DFT results

| Formula | Symmetry | System | Theory | Remark | Conduction-band effective mass [m_0] |
|---|---|---|---|---|---|
| Sr3HfGeO7 | I4mm, #107 | - | revTPSS | - | 0.48 |
| Cd3Mg3SSe5 | Cm, #8 | - | GGA-PBEsol | - | 0.14 |
| MgCd2SSe2 | Cmc21, #36 | - | GGA-PBEsol | - | 0.14 |
| Fr2HfH6 | P-3m1, #164 | - | SG4 | doubtful | 0.87 |
| RbAg2AuS2 | C2/c, #15 | - | r²SCAN | - | 0.43 |
| Be2Zn2STe3 | R3m | - | r²SCAN | - | 0.22 |
| C16H30Si2 | P-1, #2 | under 1 GPa | r²SCAN+D3(BJ) | doubtful | 5.04 |
| CuCoSnS4 | Imma, #74 | - | BEEF-vdW | doubtful | 0.62 |
| GaB4As3PSb | P1, #1 | biaxial ε_∥ = -1%, (100) plane | r²SCAN | - | 0.30 |
| Hg2Be5S7 | I-4m2 | - | GGA-PBEsol | - | 0.31 |
| CaPb4Te5 | I4/m, #87 | - | TM | - | 0.21 |
| 2H-molybdenum ditelluride | P63/mmc, #194 | - | r²SCAN+rVV10 | - | 0.51 |
| AgYIn2I6 | R3, #146 | - | HSE | doubtful: the cell's symmetry or starting geometry may have kept it from a lower structure | 0.71 |
| La2GeBr2 | P-3m1, #164 | [1-100], [11-20] shear strain component = +2.25% | LAK | doubtful | 0.36 |
| C6H16O4P2 | P-1, #2 | under 8 GPa | HSE06+D3 | - | 0.95 |
| In2Al5As6P | R3m, #160 | - | r²SCAN | - | 0.34 |